Calculations on the (C(O)–Si(Al)) defect complex in corundum (Al2O3) (charge +1, spin 1, about C1 symmetry, nucleus: O with 4 Al at 1.85 to 1.99 Å, 2.66 Å from the atom with the most spin) with DFT-HSE06 yield a ¹⁷O HFC principal value Aii (lowest in magnitude) of -4.64 MHz, an intermediate-magnitude principal value of the ¹⁷O hyperfine tensor of -4.82 MHz, a principal component of A(¹⁷O) with the largest absolute value of -17.2 MHz and a core correction A1c to the ¹⁷O Fermi-contact hyperfine coupling of 3.15 MHz.